Simulation summary

formula  space group  functional  result
Ba3YBi2O9  P-3m1  r2SCAN  Ba 5d partial density of states at the Fermi level per eV per Ba atom 0.001; Y 4d partial density of states at the Fermi level per eV per Y atom 0.091; Bi 6s partial density of states at the Fermi level per eV per Bi atom 0.26; Bi 6p partial density of states at the Fermi level per eV per Bi atom 0.043; O 2p partial density of states at the Fermi level per eV per O atom 0.12
Mg5AuIn4  P4/mmm  r2SCAN  Au 5d partial density of states at the Fermi level per eV per Au atom 0.047; In 5s partial density of states at the Fermi level per eV per In atom 0.12; In 5p partial density of states at the Fermi level per eV per In atom 0.45